Compound  Space group  Functional  Result
gallium phosphate  C222_1  DFT (r2SCAN)  oxygen 2p occupation number per atom 5.0; occupied O 2p band centre relative to the VBM -2.44 eV
Mg2TiIr2  Cmmm  DFT (r2SCAN)  average QTAIM atomic volume of Mg 10.1 Å³; average QTAIM atomic volume of Ti 8.3 Å³; average QTAIM atomic volume of Ir 28.7 Å³
NaSF5  Pnma  DFT (r2SCAN)  cell volume per atom 14.0 Å³ per atom
La2TiRh4Sb3  P-4m2  DFT (r2SCAN)  5d-projected local density of states at the Fermi level per eV per lanthanum atom 0.70; 4f-projected local density of states at the Fermi level per eV per lanthanum atom 0.095; 3d-projected local density of states at the Fermi level per eV per titanium atom 1.11; 4d-projected local density of states at the Fermi level per eV per rhodium atom 0.50; 5s-projected local density of states at the Fermi level per eV per antimony atom 0.021; 5p-projected local density of states at the Fermi level per eV per antimony atom 0.32